Computed values

| crystal | symmetry | method | calculated VBM–CBM gap [eV] |
|---|---|---|---|
| Al-W compound AlW₃ | Immm, #71 | DFT-r2SCAN | 0.00 |
| Zr₆SiP₂ | P6̄2m, #189 | r2SCAN+D3(BJ)+SOC | 0.00 |